InSbSe2 in R-3m, rhombohedral, (11-20) slab, t_film = 10.4 Å; TASK; computed E_gap: 0.00 eV
YRuIrSi2 in I-4m2, tetragonal, neutral vacant Y site (Va_Y), 25-atom simulation cell; SG4; density of states within about 0.4 eV of the Fermi energy: 0.413 states/eV per atom
AgGaBr2I2 in P1, triclinic; HSE06; cell parameter a: 6.573 Å; unit-cell parameter b: 6.617 Å; c-axis length: 7.123 Å
chalcopyrite In0.5Ga0.5Sb, (110) slab, t_film = 8.9 Å; r2SCAN; computed lowest direct bandgap: 1.176 eV; vs measured: bulk In0.5Ga0.5Sb (alloy, F-43m): band gap 0.43 eV
monoclinic V6C5 in C2/m, (110) surface, 12.5 Å film; r2SCAN; average distance from each atom to its closest neighbor: 1.938 Å; vertical distance between the film's topmost and bottommost nuclei: 11.59 Å; shortest interatomic distance: 1.881 Å
In3P2As in C2, monoclinic, (100) slab, t_film = 18.9 Å; HSE06; computed E_gap: 1.41 eV
Pb2Sn2SeSTe2 in Pmm2; r2SCAN (remark: doubtful: the cell and its end members may not have kept one structure); energy relative to the composition-weighted average of PbSnSeTe and PbSnSTe in their Pmm2 forms: 2.945 meV/atom
MgCd2SnO4 in Amm2, orthorhombic, neutral Mg self-interstitial (Mg_i), 32-atom simulation cell; LDA (remark: doubtful); total magnetization of the cell: 0.214 Bohr magnetons; largest local magnetic moment (spin contribution): 0.086 Bohr magnetons
CuRhF6 in P-31c, trigonal, substitutional O on the F site (O_F), doped with 8.33% oxygen; PBEsol (remark: doubtful: the cells may be in different spin or electronic states, so their differences needn't come from the stated change); total magnetization of the cell: 3 Bohr magnetons; largest local magnetic moment (spin contribution): 0.767 Bohr magnetons
BaMgS2 in Pnma, orthorhombic, (100) slab, t_film = 14.3 Å; HSE06; computed E_gap: 2.07 eV
Pd4AuZn5 in P4/mmm, tetragonal, (110) slab, t_film = 8.1 Å; HSE12s; computed E_gap: 0.00 eV
Sc2W2C3 in C2/m, monoclinic; PBEsol (remark: without LO-TO splitting); highest phonon wavenumber at q = 0 (without LO–TO splitting): 790 cm-1